Simulation summary

With PBEsol, we obtain for BaPdRhGe2 [F222] (at 0.5 GPa) an average volume per atom of 21 Å^3/atom.